1. orthorhombic Co2 In5 La1 in Immm: r2SCAN with spin–orbit coupling orbital moments (spins along [1 0.08 0], Co) 0.102 μB
2. hexagonal Au1 Si1 Th1 in P-6m2: r2SCAN quadrupole coupling size (Au) 155 MHz, highest NQR line (Au) 77.3 MHz, field gradient Vzz (Si) -1.65 ×10²¹ V/m²
3. SrO₂(001)/PbSe(100) interface: r2SCAN+rVV10 with HSE06 band edges (remark: this method missed its lab check) conduction offset (film less substrate) 2.90 eV
4. monoclinic Eu1 I6 Sr2 in C2/m: r2SCAN+U Curie Weiss temperature 0.97 K
5. orthorhombic Co1 Ir2 O8 Ru1 in Cmmm: r2SCAN+U field gradient's asymmetry (Ru) 0.33
6. Cs2GeSe4 in C2/m: r2SCAN with spin–orbit coupling undoped carriers of each sign (900 K) 1.1e+15 per cm³
7. pyrochlore Ca₂Ir₂O₇: r2SCAN colour CIELAB (L*) 36, colour CIELAB (a*) 29, colour CIELAB (b*) 2, colour CIELAB (C*) 29
8. tetragonal Ag1 Ca1 Co1 Ge1 in P4/nmm: r2SCAN with spin–orbit coupling magnetic anisotropy constant -0.031 MJ/m³, magnetic anisotropy energy -0.015 meV per magnetic atom
9. monoclinic Fe1 Ta1 Te3 in P2₁/m, neutral Ta vacancy defect, Ta-rich growth conditions: r2SCAN+rVV10 (remark: ends as Fe on Ta's site beside a vacancy of Fe) defect formation energy 2.02 eV
10. triclinic Ag2 Ge1 Ni1 S4 in P1: r2SCAN hole mass (at 17° from the normal to the ac plane) 0.20 m_e, hole mass (at 8° from a) 1.1 m_e
11. chalcopyrite lithium indium diselenide: r2SCAN+rVV10 rms displacement at 298 K (Li, c) 0.159 Å, rms displacement at 298 K (Li, perpendicular to c) 0.155 Å, rms displacement at 298 K (In, c) 0.120 Å, rms displacement at 298 K (In, perpendicular to c) 0.129 Å, rms displacement at 298 K (Se, c) 0.126 Å, rms displacement at 298 K (Se, perpendicular to c) 0.126 Å
12. alpha-zinc metaphosphate, native O interstitial, under the most favorable growth conditions for the defect: r2SCAN with HSE06 band edges (remark: further charges may be stable) formation energy with Fermi level at valence band top (charge +2) 1.48 eV